Compound, Space group, System, measured, Theory, Remark, Result
Pd₃Co, No. 166, 5 GPa, "Pd3Co (phase not stated) at ambient pressure: ordered moment 2 μB (for Co, neutron diffraction)", HSE06, -, density of states within about 0.2 eV of the Fermi level 0.388 states/eV per atom; spin polarisation near the Fermi level -37.86 %; largest spin moment on one atom 2.330 μB
Ni₂CoNb₃Si₃, No. 156, at the lattice parameters of Hf₃CoNi₂Si₃, -, BLYP, "doubtful: the average over energy may be far from the value at the Fermi level itself, and can even change the other way", density of states within about 0.2 eV of the Fermi level 0.547 states/eV per atom
Hf₂Ge, No. 140, -3% uniaxial deformation along [110], -, HSE06, doubtful, density of states within about 0.2 eV of the Fermi level 0.355 states/eV per atom
Mo₂W, No. 2, 10 GPa, -, optPBE-vdW, -, density of states within about 0.2 eV of the Fermi level 0.588 states/eV per atom
Co₃Sr₂Sb₄, No. 115, -, -, HSE06, -, density of states within about 0.2 eV of the Fermi level 0.303 states/eV per atom; spin polarisation near the Fermi level -18.93 %; largest spin moment on one atom 1.849 μB
GaZr₅HfSb₂, No. 38, -1% equibiaxial strain in (001), -, vdW-DF3-opt1, -, density of states within about 0.2 eV of the Fermi level 0.353 states/eV per atom
Ga₃Zn, No. 123, +1.5% uniaxial deformation along [110], -, r2SCAN, -, "density of states within about 0.2 eV of the Fermi level 0.371 states/eV per atom; mean Fermi velocity 12.64 10⁵ m/s; uniaxial stress, positive in tension 1.131 GPa"
W₅MoNb, No. 8, -, -, LDA, -, density of states within about 0.2 eV of the Fermi level 0.426 states/eV per atom
MoOBr₂, No. 12, +2.4% equibiaxial strain in (100), -, rev-vdW-DF2, -, "density of states within about 0.2 eV of the Fermi level 0.429 states/eV per atom; energy relative to the unstrained cell 18.86 meV/atom; mean in-plane stress, positive in tension 5.620 GPa"
Bi2RuNiO6, P4/mmm, -, -, LDA+SOC, -, "density of states within about 0.2 eV of the Fermi level 0.735 states/eV per atom; largest spin moment on one atom 0.710 μB; largest orbital moment on one atom, in size 0.121 μB"
Fe3Ni2, P4/mmm, -, "Fe0.6Ni0.4 (alloy, Fm-3m): ordered moment 2.44 μB (polycrystal, for Fe, 298 K, disordered, neutron scattering)", LDA, -, density of states within about 0.2 eV of the Fermi level 0.824 states/eV per atom; spin polarisation near the Fermi level -13.35 %; largest spin moment on one atom 2.493 μB
Ir4Pt3, Imm2, -, -, PBEsol, -, density of states within about 0.2 eV of the Fermi level 1.282 states/eV per atom
Ir₃MoZr₄, No. 139, -, -, PBEsol, -, density of states within about 0.2 eV of the Fermi level 0.445 states/eV per atom; shear modulus (Hill average) 76.97 GPa; Young's modulus (Hill average) 205.1 GPa; elastic constant C11 312.2 GPa; elastic constant C12 162.0 GPa; elastic constant C13 138.3 GPa
Sn₂S₃Te, No. 156, -, -, rMS-RPBEl, -, density of states within about 0.2 eV of the Fermi level 0.243 states/eV per atom
MnTaGe, No. 189, -, -, mBEEF, -, density of states within about 0.2 eV of the Fermi level 0.780 states/eV per atom; spin polarisation near the Fermi level -34.26 %; largest spin moment on one atom 3.031 μB
InAl2, P-3m1, -3% biaxial strain in the (0001) plane, -, WC, -, "density of states within about 0.2 eV of the Fermi level 0.402 states/eV per atom; mean Fermi velocity 12.95 10⁵ m/s; energy relative to the unstrained cell 15.04 meV/atom; mean in-plane stress, positive in tension -4.125 GPa"